single antimony adatom at the B-type step edge, with its triangular microfacet, on platinum (111) by transition-state theory on r²SCAN+rVV10 with PBEsol's prefactor (remark: this method missed its lab check on barriers; the slab's magnetism may be an artefact; the prefactor is assumed, and may be tenfold off) => rate per path of descending the step by exchange (25 °C) 110 s⁻¹, rate per path of descending the step by exchange (100 °C) 13000 s⁻¹, rate per path of descending the step by exchange (250 °C) 3.1e+06 s⁻¹, rate per path of descending the step by exchange (400 °C) 6.4e+07 s⁻¹
a single Pd adatom at a B step (with a triangular microfacet) of Cu(111) by transition-state theory on PBEsol with r²SCAN+rVV10's prefactor (remark: the same calculation in r2SCAN+rVV10 missed its lab check on barriers; the prefactor is assumed, and may be tenfold off) => rate per path of descending the step by exchange (25 °C) 3.4e+10 s⁻¹, rate per path of descending the step by exchange (100 °C) 7.5e+10 s⁻¹
a single Co adatom at an A step (with a square microfacet) of Rh(111) by transition-state theory on r²SCAN+rVV10 with PBEsol's prefactor (remark: this method missed its lab check on barriers; the slab's magnetism may be an artefact; the prefactor is assumed, and may be tenfold off) => rate per path of descending the step by exchange (25 °C) 420000 s⁻¹, rate per path of descending the step by exchange (100 °C) 1e+07 s⁻¹, rate per path of descending the step by exchange (250 °C) 3.8e+08 s⁻¹, rate per path of descending the step by exchange (400 °C) 2.9e+09 s⁻¹
single Mn adatom at a type-A step edge (square microfacet) of Re(0001) by transition-state theory on PBEsol with r²SCAN+rVV10's prefactor (remark: the same calculation in r2SCAN+rVV10 missed its lab check on barriers; functionals disagree on its spin; the prefactor is assumed, and may be tenfold off) => rate per path of descending the step by exchange (25 °C) 180 s⁻¹, rate per path of descending the step by exchange (100 °C) 18000 s⁻¹, rate per path of descending the step by exchange (250 °C) 3.3e+06 s⁻¹, rate per path of descending the step by exchange (400 °C) 5.9e+07 s⁻¹